Computed values

amorphous Ga-Zn oxide (Ga:Zn = 5:1), Ga atom (bonded to 4 O; 3.05 Å from the defect) at interstitial H (charge -1; as a hydroxyl; nearest metals Zn at 2.5 Å, Ga at 2.5 Å, Zn at 2.6 Å, Ga at 2.8 Å and Ga at 3.0 Å) / HSE06 on r2SCAN geometries (remark: such values missed their lab check; a learned potential made the glass; metals trap two of the electrons) / nuclear quadrupole coupling constant C_Q of ⁷¹Ga: -19.7 MHz
amorphous InGaO_x (In/Ga = 1/5), Ga atom (with a share of the trapped electrons; neighbours O at 1.88, 1.92 and 1.97 Å; nearest metal In at 2.64 Å; 1.49 Å from the defect) at an O vacancy (charge 0; the missing O was bonded to 1 In and 2 Ga; nearest metals In at 1.4 Å, Ga at 1.5 Å, Ga at 2.5 Å, In at 3.4 Å and Ga at 3.6 Å) / r2SCAN (remark: such values missed their lab check; a learned potential made the glass) / nuclear quadrupole coupling constant C_Q of ⁷¹Ga: -13.1 MHz / quadrupolar asymmetry parameter η_Q: 0.43